First-principles data

formula, space group, system, experiment, method, remark, result
trigonal Hf₃SSe₅, P3m1, "Sn(Hf) (site 1 of 3), 1 in 12", -, HSEsol, -, calculated energy separation between the highest filled and lowest empty states 0.184 eV
Mg3Sn, P63/mmc, "(0001) surface, 5.2 Å film", -, MACE-MPA-0 (machine-learned potential), -, E_surf 0.5 J m⁻²
SnGe₅S₃Se₃, -, two-dimensional (2D) nanosheet, -, PBEsol, -, ΔH_f -0.2 eV/atom
orthorhombic Pd₃PtNi₂Si₃, Amm2, -, -, PET-OMat-S (machine-learned potential), -, Hill-averaged shear modulus G_H 44.70 GPa; Young's modulus E in the Hill approximation 123.5 GPa; highest Gamma-point phonon wavenumber of the calculated cell 393.8 cm⁻¹; mixing energy relative to PtPdSi and NiPdSi in the Amm2 structure 20.81 meV/atom; Poisson's ratio (Voigt–Reuss–Hill average) 0.381; polycrystalline longitudinal sound velocity 4.901 km/s
cubic Ca₄Te₃Se, Pm3̄m, -, -, PBEsol, -, mass density 4.320 g/cc; mean nearest-neighbor separation 3.103 angstrom; a-axis lattice constant 6.207 angstrom; mean nearest-neighbour (NN) distance of tellurium for a coordination number of 6 3.103 angstrom; mean nearest-neighbour (NN) distance of selenium for a coordination number of 6 3.103 angstrom
tetragonal Si₂CGe, P4̄m2, -, -, LDA, -, electronic density of states near the Fermi level (within about 0.4 eV) 0.168 states/eV per atom
FeCo3, C2/c, -, -, PBEsol, -, a-axis lattice constant 8.527 angstrom; b-axis lattice constant 4.925 angstrom; unit-cell parameter c 4.282 angstrom; mass density 9.120 g/cc; mean nearest-neighbor separation 2.433 angstrom; angle between the a and c axes of the conventional cell 109.6 °
orthorhombic AlGaAs₂, Pmn2₁, "(100) surface plane, 6.0 Å film", -, r²SCAN, -, E_surf 0.8 J m⁻²
RbO, Immm, "(100) surface, 6.2 Å film", -, TPSS, -, ionization potential (IP) 2.0 eV
SnPS₃, -, "Pb(Sn) in a sheet, 1 in 6", -, HSE06@PBE, -, ionization potential (IP) 6.3 eV
rhombohedral PbEuS₂, R3̄m, -, -, PBE, -, a-axis lattice constant 4.214 angstrom; unit-cell parameter c 20.67 angstrom
CrB-type ScSi, Cmcm, "(001) surface, 12.7 Å film", -, PBEsol, -, E_surf 1.6 J m⁻²
ThCl4, I41/amd, "(110) surface, 17.9 Å film", -, MACE-MPA-0 (machine-learned potential), -, E_surf 0.2 J m⁻²
Y2Ga4ScAlN8, P3m1, -, -, revTPSS, doubtful: it includes the strain energy of another functional's geometry, mixing energy relative to YGa₂AlN₄ and YGa₂ScN₄ in the P3m1 structure 6.580 meV/atom
InBiTaSbO8, Cm, -, -, PBEsol, doubtful: the cell and its end members may not have kept one structure, mixing energy relative to Bi₂TaSbO₈ and In₂TaSbO₈ in the Cm structure 20.75 meV/atom
WSSe, -, two-dimensional (2D) nanosheet, -, GFN1-xTB (tight binding), -, calculated maximum bandgap in the neighbourhood of the Fermi energy 2.127 eV; calculated energy separation between the highest filled and lowest empty states 2.127 eV
trigonal CuLiClBr, P3m1, -, -, PBE, -, calculated minimum direct band gap 1.389 eV
L12 PtFe₃, -, "(111) surface plane, 8.5 Å film", -, MACE-MPA-0 (machine-learned potential), -, E_surf 1.8 J m⁻²
GeS, -, two-dimensional (2D) nanosheet, -, PBE, -, a-axis lattice constant 3.670 angstrom; b-axis lattice constant 4.415 angstrom; separation of the outermost nuclei along the surface normal 2.553 angstrom
orthorhombic NiFe₂Co₃P₄, Pmm2, -, -, LDA, -, electronic density of states near the Fermi level (within about 0.4 eV) 0.707 states/eV per atom; spin polarisation near the Fermi level -37.50 %; largest local spin magnetic moment μ_spin 1.019 μB
orthorhombic Co₂C, Pnnm, "N(C), under +3.6% of biaxial strain in the (001) plane, 25% N", -, PBE, -, a-axis lattice constant 4.516 angstrom; b-axis lattice constant 4.519 angstrom; unit-cell parameter c 2.790 angstrom; mean dopant–neighbour distance over the 6 closest atoms 1.899 angstrom; per-atom volume change ΔV/V_0 0.068 %
HfSSe, C2/m, "sheet, 1 layer", -, r2SCAN+rVV10, "doubtful: the k-points may have missed a band edge, or a crossing of bands", EA 5.0 eV
monoclinic Cu₆Ni, C2/m, "(100) surface plane, 12.4 Å film", -, EAM (force field), -, E_surf 2.2 J m⁻²
rhombohedral AlInMgO₄, R3m, -, -, PBEsol, -, bulk modulus B 167 GPa
GeBi₂Te₄, -, "neutral V(Te) (next to 3 Bi) in a sheet, 28-atom cell", -, HSE06@PBE, doubtful, ionization potential (IP) 5.3 eV
Ni3S2, R32, "(0001) surface, 7.1 Å film", -, SevenNet-l3i5 (machine-learned potential), -, E_surf 0.9 J m⁻²
tetragonal PaC₂, I4/mmm, "(001) surface plane, 9.1 Å film", -, r²SCAN, -, electron work function 4.4 eV
B3 AlAs, -, "neutral As(Al), 54-atom cell, As-rich", -, PBEsol, doubtful: it includes the strain energy of another functional's geometry, E_form 1.2 eV
CdHgSTe, P3m1, "(11-20) surface, 6.7 Å film", -, PBE, -, E_surf 0.1 J m⁻²
alpha-Al, -, "(001) surface plane, 14.1 Å film", "work function 4.41 eV (fcc, (001) face)", LDA, -, electron work function 4.3 eV
TiSe₂, -, "Sb(Ti) in a sheet, under +3% of biaxial strain in its plane, 8.33% Sb", -, PBEsol, -, electron work function 5.5 eV
MnC2O6, P21/c, "sheet, 1 layer", -, LDA+U, -, largest local spin magnetic moment μ_spin 3.235 μB